DFT results

compound; space group; system; theory; remark; site-projected net spin of p character (PAW sphere) [electrons]
tetragonal STO; I4/mcm, no. 140; oxygen–strontium divacancy (V_O–V_Sr), charge +1, spin 1/2, on the O site with 4 Sr and 2 Ti at a mean 2.49 Å, about C1 symmetry, nucleus: O with 2 Ti at 1.93 to 2.30 Å and 3 Sr at 2.58 to 2.94 Å, with the most spin, mean of 2 alike; HSE06 hybrid DFT; "this charge is never the stable one; some of the distortion may be the host's own"; 0.413
IGZO (InGaZnO4); P2/m, no. 10; substitutional manganese impurity at the gallium site, Ga and Zn ordered in rows, charge 0, spin 2, about Cs symmetry, nucleus: O with 2 Zn at 1.96 Å, 1 Mn at 1.97 Å and 1 Ga at 2.08 Å, 1.97 Å from the atom with the most spin; HSE06 hybrid DFT; -; 0.039
bixbyite indium(III) oxide; -; tin-vacancy pair (Sn_In–V_In), charge -1, spin 1/2, on the In site with 6 O at a mean 2.18 Å and the In site with 6 O at a mean 2.19 Å, about C1 symmetry, nucleus: O with 3 In at 2.20 to 2.28 Å, with the most spin; HSE06 hybrid DFT; this charge is never the stable one; 0.690
β-silicon nitride; P63/m, no. 176; substitutional antimony impurity at the nitrogen site, charge +1, spin 1/2, on the N site with 3 Si at a mean 1.74 Å, about Cs symmetry, nucleus: N with 3 Si at 1.72 to 1.76 Å, 2.87 Å from the atom with the most spin, mean of 2 alike; HSE06 hybrid DFT; this charge is never the stable one; 0.033
monoclinic hafnia; P21/c, no. 14; indium-vacancy pair (In_Hf–V_O), charge +2, spin 1/2, on the O site with 3 Hf at a mean 2.08 Å, about C1 symmetry, nucleus: O with 2 Hf at 2.03 to 2.16 Å and 1 In at 2.12 Å, 2.67 Å from the atom with the most spin; HSE06 hybrid DFT; -; 0.054
rutile titanium dioxide; P42/mnm, no. 136; titanium vacancy, charge -3, spin 1/2, about C1 symmetry, nucleus: O with 3 Ti at 1.89 to 2.06 Å, 2.83 Å from the atom with the most spin; HSE06 hybrid DFT; this charge is never the stable one; 0.019
beta-Ga2O3; C2/m; N on O's site, charge +2, spin 1/2, on the O site with 3 Ga at a mean 1.91 Å, about C1 symmetry, nucleus: O with 1 N at 1.35 Å and 1 Ga at 1.96 Å, 1.35 Å from the atom with the most spin; HSE06 hybrid DFT; -; 0.193
wurtzite gallium nitride; -; substitutional manganese impurity at the gallium site, charge +2, spin 1, about C3v symmetry, nucleus: N with 1 Mn at 1.81 Å and 3 Ga at 2.04 Å, 1.81 Å from the atom with the most spin, mean of 4 alike; HSE06 hybrid DFT; -; -0.068
alpha-quartz SiO2; P3221; As on Si's site next to C on Si's site, charge 0, spin 1/2, about C1 symmetry, nucleus: O with 1 C at 1.39 Å and 1 Si at 1.66 Å, 3.94 Å from the atom with the most spin; HSE06 hybrid DFT; this charge is never the stable one; 0.030
alpha-aluminum oxide; -; oxygen self-interstitial, charge +2, spin 1, about C1 symmetry, nucleus: O with 4 Al at 1.83 to 2.04 Å, 4.7 Å from the atom with the most spin; HSE06 hybrid DFT; "a lower, rearranged state exists; the ground state is unsure"; 0.038
ordered Hf0.5Zr0.5O2; Pc, no. 7; substitutional copper impurity at the hafnium site, polar orthorhombic phase, Hf and Zr in alternate (001) planes, charge -1, spin 1, about C1 symmetry, nucleus: O with 1 Cu at 2.07 Å, 2 Zr at 2.14 to 2.28 Å and 1 Hf at 2.25 Å, 2.07 Å from the atom with the most spin; HSE06 hybrid DFT; -; 0.107
disilicon dinitride oxide (Si2N2O); Cmc21, no. 36; carbon-vacancy pair (C_N–V_N), charge -1, spin 1/2, about C1 symmetry, nucleus: N with 3 Si at 1.70 to 1.75 Å, 1.75 Å from the atom with the most spin; HSE06 hybrid DFT; -; 0.026
wurtzite ZnO; P63mc; Mg on Zn's site next to a vacancy of Zn, charge +1, spin 3/2, about Cs symmetry, nucleus: O with 3 Zn at 2.00 to 2.01 Å, with the most spin, mean of 2 alike; HSE06 hybrid DFT; -; 0.671
boron nitride (BN); F-43m, no. 216; boron–nitrogen divacancy (V_B–V_N), charge +2, spin 1, about C3v symmetry, nucleus: N with 4 B at 1.56 to 1.58 Å, 2.47 Å from the atom with the most spin, mean of 3 alike; HSE06 hybrid DFT; -; 0.024
4H-SiC; P63mc; interstitial N next to interstitial O, 4H polytype, charge 0, spin 1/2, about Cs symmetry, nucleus: O with 1 C at 1.36 Å and 3 Si at 1.81 to 2.10 Å, part of the defect, 2.11 Å from the atom with the most spin; HSE06 hybrid DFT; this charge is never the stable one; 0.065
monoclinic zirconium dioxide; -; substitutional arsenic impurity at the oxygen site, charge 0, spin 1/2, on the O site with 3 Zr at a mean 2.09 Å, about C1 symmetry, nucleus: O with 4 Zr at 2.10 to 2.35 Å, 2.88 Å from the atom with the most spin; HSE06 hybrid DFT; this charge is never the stable one; 0.010
w-aluminum nitride; -; substitutional silicon impurity at the nitrogen site, charge +1, spin 1, about Cs symmetry, nucleus: N with 4 Al at 1.87 to 1.91 Å, 3.14 Å from the atom with the most spin, mean of 2 alike; HSE06 hybrid DFT; -; 0.051
hafnium silicate (HfSiO4); I41/amd, no. 141; hafnium–oxygen divacancy (V_Hf–V_O), charge -3, spin 1/2, about Cs symmetry, nucleus: O with 1 Si at 1.63 Å and 2 Hf at 2.12 to 2.26 Å, 1.63 Å from the atom with the most spin, mean of 2 alike; HSE06 hybrid DFT; -; 0.044
alpha-quartz germania; P3121, no. 152; hydrogen interstitial, charge 0, spin 1/2, about C1 symmetry, nucleus: O with 2 Ge at 1.73 to 1.79 Å, 1.79 Å from the atom with the most spin; HSE06 hybrid DFT; this charge is never the stable one; 0.029